Simulation summary

Task: estimate the DFT-r2SCAN result for AlIn₄N₄Sb (R3m, rhombohedral) ((0001) in-plane biaxial strain of -2%).
Answer: strain normal to the (0001) plane 1.436 %

Task: estimate the DFT-r2SCAN result for HfTi2Cr2N5 (R3m) (+2.4% biaxial strain in the (0001) plane).
Answer: strain normal to the (0001) plane -1.488 %

Task: estimate the DFT-r2SCAN result for Zr₅Ge₃ (P6₃/mcm, hexagonal) ((0001) in-plane biaxial strain of +2%).
Answer: strain normal to the (0001) plane -0.795 %

Task: estimate the DFT-r2SCAN result for W2CoAl3 (R-3m) (-3% biaxial strain in the (0001) plane).
Answer: strain normal to the (0001) plane 1.569 %